r2SCAN run on B2 YMg [Pm-3m] finished: compression modulus = 44 GPa; vs lab value: bulk modulus 42 GPa (Voigt average from measured stiffnesses)
r2SCAN run on TiTaMn2 [P4/mmm] finished: mean Ti Bader volume = 9.9 Å^3, mean Ta Bader volume = 14.7 Å^3, mean Mn Bader volume = 15.0 Å^3
r2SCAN run on Gd2H4Te [#166] finished: atomic volume = 14.3 Å³/atom
r2SCAN run on Y4Pd12Zn [#229] (remark: metallic, and in good metals electrons carry most of the heat) finished: Pugh ratio (K/G) = 3.23, longitudinal sound velocity = 4.50 km/s, S-wave velocity VS = 2.11 km/s, average speed of sound = 2.37 km/s, characteristic Debye temperature Θ = 273 K, theoretical minimum κL = 0.72 W/m-K
r2SCAN run on Ra2ZrTiO6 [Fm-3m] finished: Vzz(Ra) = 0.00 ×10²¹ V/m², Vzz(Zr) = 0.00 ×10²¹ V/m², Vzz(Ti) = 0.00 ×10²¹ V/m², Vzz(O) = 1.84 ×10²¹ V/m², asymmetry parameter of the electric field gradient at O = 0.00, magnitude of e²qQ/h at the O site = 1.14 MHz
r2SCAN run on In2O3 [P63/mmc] finished: nearest-neighbour bond length d(In–O) = 2.03 Å
r²SCAN shifted to the HSE06 gap with spin–orbit coupling run on RbTlBr2 [#123] finished: n∞ = 2.10, electronic part of the relative permittivity (εel) = 4.39, RI at 589 nm = 2.21, long-wavelength Δn = 0.005, Δn at 589 nm = 0.013, direct optical absorption onset E_onset at 1 μm⁻¹ = 3.13 eV
r2SCAN run on La2AgAl4Ge3 [#115] finished: Vzz(La) = -3.83 ×10²¹ V/m², asymmetry parameter of the electric field gradient at La = 0.29, magnitude of e²qQ/h at the La site = 19.1 MHz, maximum lanthanum nuclear quadrupole resonance (NQR) frequency = 4.05 MHz, Vzz(Ag) = -9.41 ×10²¹ V/m², asymmetry parameter of the electric field gradient at Ag = 0.00
r2SCAN run on K2CdBrCl3 [#71] finished: band gap Eg neglecting spin-orbit coupling (r2SCAN) = 3.60 eV
r²SCAN+rVV10 run on C6H14N2O10 [#2] finished: ΔEf = -0.58 eV per atom
r2SCAN run on KAlH2 [#63] finished: ΔE_hull = 10 meV per atom, atomisation energy per atom = 2.53 eV per atom, ρ = 1.46 g/cc
HSE06 run on MnSeS [R3m] finished: theoretical direct gap Eg^dir = 0.75 eV